Computed values

crystal, symmetry, functional, remark, ΔH_mix relative to MoGe2 (I4/mmm) and VGe2 (I4/mmm) [meV/atom]
VMo3Ge8, "Immm, no. 71", MS2, doubtful: it includes the strain energy of another functional's geometry, -0.966